Calculations on the ligand transfer F* + Hacac → acac* + HF, which hands acac to a top Si atom (originally bonded to 3 O and 1 F) on low-cristobalite SiO₂(101) with 4.9 F per nm² (1.63 nm² cell) with ωB97M-V//r2SCAN+rVV10 (remark: not checked against measurements) yield an E_ads of the reactant prior to reaction (more negative = stronger binding) of -0.56 eV, a ΔE from separated reactants to adsorbed products, prior to desorption of 0.24 eV and a net reaction energy including product desorption, relative to the separated reactants, for the lowest-energy surface form found of 0.33 eV.